Calculated properties

At the DFT-PBEsol level, Nb$_{4}$Rh$_{4}$Bi$_{3}$Sb (P-43m) shows an enthalpy of mixing ΔH$_{mix}$ from the F-43m end members NbRhSb and NbRhBi of -2.778 meV/atom, a Poisson's ratio ν$_{H}$ in the Hill approximation of 0.389, a longitudinal acoustic velocity (polycrystalline average) of 4.359 km s⁻¹, a polycrystalline transverse sound velocity of 1.857 km s⁻¹ and a θ$_{D}$ from the mean sound velocity of 229.4 K.